DFT results

silicon carbide (No. 186), Si-site Sc at the Si-core 30° partial (Shockley type, basal plane), 4H polytype, Burgers vector 1/3⟨1-100⟩, line along ⟨11-20⟩, glide plane (0001), core structure: glide set, with its core atoms paired along the line, one defect per 12.3 Å of line; HSE06 on r2SCAN geometries (remark: the same calculation in r2SCAN missed its lab check in Si); segregation energy to the dislocation for charge state -1, sign chosen so that positive means attraction 1.04 eV
(2×1)-reconstructed Si(100) carrying one Br on every dimer atom, etch step (*Si)2(*SiBr)SiBr + Cl(g) → (*Si)2SiBrCl + *SiBr• (Cl• breaking the Si-Si dimer bond), 1.18 nm² cell; HSE06-D3(BJ)//r2SCAN+rVV10 with a ωB97M-V cluster correction (remark: r2SCAN+rVV10 missed its lab check on barriers; a barrierless path may exist; semilocal DFT tends to lower or remove radicals' barriers); intrinsic barrier from the adsorbed state 0.48 eV; reverse activation barrier, E_a,rev 1.29 eV
α-cristobalite SiO2(101) with 4.9 single silanols per nm², band of the B-O stretch of O bonded to B and Hf (mixed with the B-O stretch of OH bonded to B and Hf; B-O stretch of O bonded to B and Si; one mode per cell) at the reacting site after the step B-O-H* + HfCl4 → B-O-HfCl3* + HCl (earlier: BCl3 binds at O-H and loses Cl as HCl, then H2O replaces the grafted group's Cl with OH, releasing HCl (twice)), 1.6 nm² cell; DFT (PBEsol) (remark: not checked against measurements; the product may have lower forms; rough, from few k-points); IR intensity per cell summed over both in-plane directions 190 km/mol
fluorine interstitial in low-density a-InGaZnO4 with a density of 5.24 g cm⁻³, charge -1, as a fluoride ion, with F bonded to Zn at 2.05 Å, In at 2.19 Å; DFT (r2SCAN) (remark: a learned potential made the glass); highest defect-mode frequency in the harmonic, fixed-host approximation 341 cm^-1; Bader charge on that F atom -0.80 e
P21/c monoclinic phase of Hf0.25Zr0.75O2 with Mg dopants at 6.25% of cation sites and charge-neutralizing O vacancies at 3.12% of sites, stress-free, one quasi-random Zr23Hf7Mg2O62 cell; DFT (r2SCAN) (remark: not checked against measurements); energy relative to the polar orthorhombic Pca2_1 phase -53.5 meV per formula unit
Ge(111) with a single hydrogen atom chemisorbed on each first-layer germanium atom, etch step (*Ge)2GeF2 → the surface without it + GeF2(g) (GeF2 leaving; once the site has reacted with 1 HF), 1.25 nm² cell; rev-vdW-DF2//r2SCAN+rVV10 (remark: r2SCAN+rVV10 missed its lab check on barriers; the products lie above the transition state; the saddle covers only part of the step; the saddle may be that of another motion); kinetic barrier 0.91 eV; overall activation energy (maximum energy rise from any state to any later state, desorption included) 1.44 eV
clean (110) surface of RuAl, C atom (bonded to 2 C and O, and to Ru of the surface; one of 2 alike) of intact adsorbed acetylacetone (enol), coverage 1.00 per nm²; RPBE ΔSCF on r2SCAN+rVV10 geometries (remark: not checked against measurements); core-level C 1s binding-energy shift (relative to C bonded to O and 2 C in gaseous Hacac, C-O 1.25 Å, C-C 1.43 to 1.50 Å, after adding the adsorbate-free surface's work function) -2.20 eV
reaction Sn(N(CH3)2)4(g) + SiH4(g) → Sn(N(CH3)2)3(SiH3)(g) + HN(CH3)2(g); ωB97M-V//ωB97X-D3(BJ); quantum tunnelling correction factor at 100 °C from the Eckart model for the highest transition state 1; quantum tunnelling correction factor at 200 °C from the Eckart model for the highest transition state 1; quantum tunnelling correction factor at 300 °C from the Eckart model for the highest transition state 1; quantum tunnelling correction factor at 400 °C from the Eckart model for the highest transition state 1
a bilayer of α-In2Se3-type Al2Se3 (fourfold side up) on α-In2Se3-type Al2Se3 (fourfold side down) sliding from AbBcA BaCcB to AbBcA CbAaC stacking, sites lettered from the bottom, anions in capitals; r2SCAN+rVV10 (remark: not checked against measurements; a change to the β form may be easier than sliding); interlayer sliding barrier 13.83 meV per unit cell; interlayer sliding barrier per unit area 1.137 meV/Å²
bare monoclinic HfO2(001), surface Hf atom (bonded to 6 O; 0.8 Å below the adsorbate-free surface's top heavy atom) beside intact adsorbed AlMe2(OiPr), coverage 0.95 per nm²; PBEsol ΔSCF on r2SCAN+rVV10 geometries (remark: its lab check passed, but had no case like this; the surface is metastable, as it has a lower form; at best metastable, as a reacted form is lower; a bond of the surface opens; less sure for a transition metal in a compound); Hf 4f7/2 binding energy shift relative to the substrate peak -0.01 eV
tetragonal SrTiO3 (I4/mcm), Zn on Ti's site, net spin 0 μB at charge 0 and 1 μB at charge -1; DD-r2SCAN (remark: one charge is never the lowest (negative U); one vibration describes it poorly; depends on the cell's size; may include a distortion of the host itself; from an extrapolated curve; such barriers missed their lab check, and real ones can be far lower); classical electron-capture energy barrier from the crossing of the configuration-coordinate curves, initial charge 0 0.21 eV; Marcus activation energy for electron capture by the defect in charge state 0 0.06 eV; E_b (Marcus), hole capture, q = -1 0.39 eV
a Si dangling bond (backed by two Si and one O) with added OH near the interface of SiO2 on Si0.75Ge0.25(001) strained to Si, 0.8 Å into the Si0.75Ge0.25 from interface 2; hybrid DFT (HSE06) (remark: one site in one model; the site was built around H, so may be tight; a lower structure may be missing; not checked against measurements); passivation energy with atoms taken from or released to O2 and H2 molecules, E_F at mid-gap of Si0.75Ge0.25 (negative exothermic) -4.00 eV; passivation reaction energy (negative if exothermic) from H2O, releasing 1/2 H2, Fermi level at mid-gap of Si0.75Ge0.25 -1.38 eV
HfSiO4 (I41/amd), Al on Si's site next to Si on Hf's site, charge 0, spin 1/2, about C1 symmetry, nucleus: O with 1 Si at 1.64 Å and 1 Hf at 2.12 Å, 2.18 Å from the atom with the most spin; hybrid DFT (HSE06) (remark: a lower, rearranged state exists); smallest-magnitude principal value of the ¹⁷O hyperfine tensor -16.6 MHz; principal component of A(¹⁷O) with the second-largest magnitude -18.0 MHz; oxygen-17 hyperfine interaction tensor eigenvalue farthest from zero -232 MHz; core-polarization contribution to the ¹⁷O isotropic hyperfine coupling constant 60.0 MHz
V_O–F complex near the Al2O3/GaN(0001) interface, 2.7 Å into the amorphous Al2O3 from interface 1, the Ga face, (0001), of GaN against Al2O3; DFT (r2SCAN) (remark: one site in one model; includes a wider rearrangement of the stack; a lower structure may be missing; not checked against measurements); energy gained by binding F, relative to interstitial F 5.2 Å into a-Al2O3, for E_F at the GaN valence-band edge 0.24 eV; E_b (>0 bound) vs. interstitial F at 5.2 Å in a-Al2O3, E_F at mid-gap of GaN 0.24 eV; F binding energy (positive if bound) relative to interstitial F 5.2 Å into amorphous Al2O3, Fermi level at the CBM of GaN 0.24 eV
GaN (P63mc) with Hg on 6.25% of the Ga sites (2.7×10²¹ cm⁻³), periodic array of neutral dopants, at the undoped r2SCAN lattice, no spin-orbit coupling; DFT (r2SCAN) (remark: not checked against measurements; one dopant per cell can't show mixed charge states); ratio of free-carrier concentration in the host bands to dopant concentration 0.00
perovskite KTaO3 with 1 Ta replaced by Nb in a supercell of 8 formula units, stress-free, space group R3m, pseudocubic axes a ≤ b ≤ c; PBEsol on r2SCAN+rVV10 geometries (remark: not checked against measurements); average a-axis dynamical effective charge of niobium 8.74 e; mean Born effective charge Z*_bb of Nb 8.74 e; site-averaged BEC of Nb along c 8.74 e; average a-axis dynamical effective charge of oxygen -3.31 e; mean Born effective charge Z*_bb of O -3.31 e; site-averaged BEC of O along c -3.31 e